When lithium interstitial in amorphous AlN (charge +1, Fermi level at mid-gap, mean over cells' lowest sites) is calculated with HSE06 on r²SCAN geometries (remark: not checked against measurements; a learned potential made the glass), the solution energy with a gas-phase Li atom as reference is -2.52 eV.
When the bound F–vacancy pair, with the vacancy on the Al site, in AuAl2 (purple plague) [Fm-3m, No. 225] (F next to 1 Al, including the vacancy's formation, F taken from HF with release of H2, removed Al referred to the pure element) is calculated with RPBE on rescaled r²SCAN geometries (remark: not checked against measurements), the energy of solution ΔE_sol (ZPE not included) is 1.88 eV.
When normal-density amorphous SiO2 prepared by bond switching with a single Li interstitial (charge +1, Fermi level at mid-gap, mean over cells' lowest sites) is calculated with HSE06 on r²SCAN geometries (remark: not checked against measurements; the glass is a bond-switching model), the solution energy with a gas-phase Li atom as reference is -3.52 eV.
We ran PBE0-D3(BJ) on r²SCAN+rVV10 geometries on one N2 molecule in a-Al2O3 (at one cell's lowest site, centred 2.35 Å from the nearest atom of the undisturbed glass, closest contact N to Al 2.20 Å) (remark: not checked against measurements; a learned potential made the glass; for the intact gas, which may also react with the glass) and found that its E(host + dissolved gas) − E(host) − E(free gas) is 1.49 eV.
When one CO2 molecule in hydrogenated amorphous silicon, with 10% H (modelled as H12Si108) (at one cell's lowest site, centred 2.53 Å from the nearest atom of the undisturbed glass, closest contact O to H 2.52 Å) is calculated with PBE0-D3(BJ) on r²SCAN+rVV10 geometries (remark: not checked against measurements; a learned potential made the glass; for the intact gas, which may also react with the glass), the E(host + dissolved gas) − E(host) − E(free gas) is -0.30 eV.
We ran r²SCAN+rVV10 on one NO molecule in a-SiCN:H with 39 at.% H (modeled as Si36N22C28H54) (at one cell's lowest site, centred 2.64 Å from the nearest atom of the undisturbed glass, closest contact N to H 2.39 Å) (remark: not checked against measurements; the glass is a bond-switching model; the search can miss sites where the gas takes an electron or reacts) and found that its E(host + dissolved gas) − E(host) − E(free gas) is -0.30 eV and its change in zero-point energy on dissolution is 0.02 eV.
We ran PBEsol on rescaled r²SCAN geometries on N in an interstitial position in RuAl (ruthenium aluminide) [Pm-3m, No. 221] (most stable site, N next to 2 Al and 4 Ru, N taken from NH3 with release of H2) (remark: not checked against measurements) and found that its energy of solution ΔE_sol (ZPE not included) is 1.62 eV and its zero-point-corrected dissolution energy (zero-point term from r²SCAN) is 1.22 eV.
We ran PBEsol on rescaled r²SCAN geometries on the bound H–vacancy pair, with the vacancy on the Ta site, in TaC (tantalum carbide) [Fm-3m, No. 225] (H next to 1 C, including the vacancy's formation, H taken from H2 gas, removed Ta referred to the pure element) (remark: not checked against measurements) and found that its energy of solution ΔE_sol (ZPE not included) is 4.28 eV and its zero-point-corrected dissolution energy (zero-point term from r²SCAN) is 4.40 eV.